DFT results

K2 Li2 O4 Rh1 [C2/m, No. 12], Na atom occupying a Li lattice site (NaLi), 25% Na by SCAN → cell spin magnetic moment 2 μB, highest spin magnetic moment among all atomic sites 0.619 μB
Cd3Hg5Te8 [Cm], Bi substituting for Te (site 6 of 8), 1 in 16 by GAM (remark: doubtful: the moment doesn't fit the electron count, so bands are partly filled on this k-mesh) → cell spin magnetic moment 0.652 μB, highest spin magnetic moment among all atomic sites 0.131 μB
F3 Sn1 [C2/c, No. 15], O atom occupying a F lattice site (OF) (site 1 of 3), 1 in 36 by WC → cell spin magnetic moment 1 μB, highest spin magnetic moment among all atomic sites 0.370 μB
4H-carborundum, Ni atom occupying a Si lattice site (NiSi) (site 2 of 2), 1 in 16 by PBEsol+SOC (remark: doubtful: the moment doesn't fit the electron count, so bands are partly filled on this k-mesh) → cell spin magnetic moment 0.809 μB, highest spin magnetic moment among all atomic sites 0.366 μB, largest absolute orbital contribution to an atom's magnetic moment 0.008 μB